First-principles data

HgMgS<sub>2</sub> [Pmc2<sub>1</sub>, no. 26] | DFT (PBEsol) | elastic Debye temperature θ<sub>D</sub>: 210.3 K
Zn<sub>2</sub>Pt<sub>2</sub>ZrSr [P-3m1, no. 164] | DFT (r2SCAN) | c-axis resistivity scaling figure of merit (ρ<sub>0λ</sub>): 32.34 10⁻¹⁶ Ω m²
Rb2PdTeSe [Imm2] | r²SCAN0 | calculated direct band gap: 3.064 eV
AuCaSrSb [F-43m, no. 216], ε_[100] = +1.5%, uniaxial | DFT (r2SCAN) | volume per atom: 28.6 Å³ per atom